1. RbGd<sub>2</sub>CuSe<sub>4</sub> [Cmcm, #63]: DFT-PBE net magnetic moment 0.00 μB per atom
2. copper(II) hexafluorozirconate (CuZrF<sub>6</sub>) [I4/mmm, #139]: DFT-r2SCAN net magnetic moment 0.00 μB per atom
3. cubic Cs<sub>2</sub>CuSbCl<sub>6</sub>: HSEsol net magnetic moment 0.00 μB per atom
4. Sc<sub>6</sub>FeCo [Amm2, #38]: DFT-PBEsol net magnetic moment 0.00 μB per atom
5. CaCd<sub>3</sub>O<sub>4</sub> [Cmmm, #65]: DFT-r2SCAN net magnetic moment 0.00 μB per atom
6. TlLuMo<sub>2</sub>O<sub>8</sub> [P-3m1, #164]: DFT-r2SCAN net magnetic moment 0.00 μB per atom
7. RbSnCl3 [R3c]: HSEsol net magnetic moment 0.00 μB per atom
8. potassium hexatitanate (K<sub>2</sub>Ti<sub>6</sub>O<sub>13</sub>) [Cm, #8]: r2SCAN+rVV10 net magnetic moment 0.00 μB per atom
9. CsCrICl<sub>2</sub> [Pnma, #62]: r2SCAN+rVV10 net magnetic moment 0.00 μB per atom
10. Mg<sub>3</sub>Sn<sub>2</sub>P<sub>4</sub>Te [P1, #1]: r2SCANh net magnetic moment 0.00 μB per atom
11. HfIrPtSn [P6<sub>3</sub>/mmc, #194]: DFT-r2SCAN net magnetic moment 0.00 μB per atom
12. Th3P4-type U<sub>3</sub>As<sub>4</sub> [I-43d, #220]: DFT-PBE net magnetic moment 0.86 μB per atom [measured: saturation moment per atom 0.784 μB (Th3P4 type)]